Computed values

Crystal, Symmetry, Functional, Remark, Highest optical phonon frequency at Γ [cm^-1]
MnFeHfSn2, I-4m2, PBEsol, without LO-TO splitting, 247
YHfSb, P4/nmm, WC, without LO-TO splitting, 184